When Zn impurity at the bcc-Mo Σ13(431)[$\bar{1}$11] STGB (area per solute atom of 1.01 nm²) is calculated with r2SCAN meta-GGA (remark: only its sign was checked against measurements), the change in ideal work of separation per segregant atom, Rice-Wang thermodynamic model, segregant at its most favourable site on either fracture surface (negative if embrittling) is -0.97 eV and the segregation-induced change in ideal work of fracture per unit area, solute at its most stable site on either fracture surface is -0.15 J/m^2.

We ran r2SCAN meta-GGA on Co-doped Rh Σ5 (210)[001] symmetric tilt grain boundary (fcc) (area per solute atom of 0.81 nm²) (remark: only its sign was checked against measurements; the host has moments that may be an artifact) and found that its ΔW$_{sep}$ per solute atom (Rice-Wang), as-cleaved solute site, negative for embrittlement is 0.19 eV and its work of separation with solute minus that without, per area (solute not moved to another surface site after cleavage) is 0.04 J/m^2.

We ran r2SCAN meta-GGA on H-doped Σ9 (114)[1$\bar{1}$0] symmetric tilt grain boundary of fcc Ir (area per solute atom of 1.25 nm²) (remark: only its sign was checked against measurements; the parted cell's thin grains changed as it relaxed) and found that its change in ideal work of separation per segregant atom, Rice-Wang thermodynamic model, segregant at its most favourable site on either fracture surface (negative if embrittling) is -0.96 eV and its segregation-induced change in ideal work of fracture per unit area, solute at its most stable site on either fracture surface is -0.12 J/m^2.

When Co at the Σ5 (001) twist grain boundary in fcc Cu (one solute atom per 0.64 nm²) is calculated with r2SCAN meta-GGA (remark: only its sign was checked against measurements), the change in ideal work of separation per segregant atom, Rice-Wang thermodynamic model, segregant at its most favourable site on either fracture surface (negative if embrittling) is 0.09 eV and the segregation-induced change in ideal work of fracture per unit area, solute at its most stable site on either fracture surface is 0.02 J/m^2.

We ran r2SCAN meta-GGA on interstitial F at the coincidence interface of C54 TiSi2(001) with Ta-terminated WC-type TaN(0001) (solute coverage of one atom per 1.38 nm², surface unit cells matched 7:19, relative rotation 4.2°, -1.2% and -1.8% strain on TaN, a < b < c setting) (remark: this method missed its lab check; an idealized interface, with no sites tried inside the TaN; the host has moments that may be an artifact; the conductor would break within itself first) and found that its effect of solute on work of separation, per solute atom, Rice-Wang (positive = cohesion-enhancing, negative = embrittling), TiSi$_2$-side fracture surface carrying the solute is -1.84 eV and its change in work of separation per unit area, solute on the TiSi$_2$ fracture surface is -0.21 J/m^2.

We ran RPBE on P at the coherent Rh(111)/Ru(0001) interface (area per solute 0.75 nm², surface cell ratio 1:1, relative rotation 0°, residual Ru strain -0.6% / -0.6%) (remark: the same calculation in r2SCAN missed its lab check; an idealized interface, with no sites tried inside the Ru; the conductor would break within itself first) and found that its change in Griffith work of interfacial separation per solute atom (Rice-Wang, negative if embrittling), solute on the ruthenium fracture surface is -1.73 eV.

We ran DFT (PBEsol) on Si solute at the (11$\bar{2}$4)[1$\bar{1}$00] symmetrical tilt grain boundary in hcp Ru (area per solute atom of 0.65 nm²) (remark: only its sign in r2SCAN was checked against measurements) and found that its change in ideal work of separation per segregant atom, Rice-Wang thermodynamic model, segregant at its most favourable site on either fracture surface (negative if embrittling) is -0.87 eV.

When an interstitial O atom at the Σ5 (310)[001] symmetric tilt boundary of fluorite-structured NiSi$_2$ (area per solute atom of 0.92 nm²) is calculated with DFT (PBEsol) (remark: not checked against measurements; the fracture surfaces are metastable; the cut leaves faces that lie above the crystal's plain ones), the change in ideal work of separation per segregant atom, Rice-Wang thermodynamic model, segregant at its most favourable site on either fracture surface (negative if embrittling) is -1.28 eV.